DFT results

perovskite SrZrO3 with 1 Y for Zr and 1 interstitial H in 8 formula units (lowest arrangement found, stress-free, space group P1, pseudocubic axes a ≤ b ≤ c) was studied in PBEsol on r2SCAN+rVV10 geometries (remark: not checked against measurements), where its average yttrium Born charge along a equals 4.60 e, its mean Born charge of yttrium in the b direction equals 3.74 e, its mean Born effective charge Z*_cc of Y equals 4.52 e, its average oxygen Born charge along a equals -2.76 e, its mean Born charge of oxygen in the b direction equals -2.66 e and its mean Born effective charge Z*_cc of O equals -2.73 e.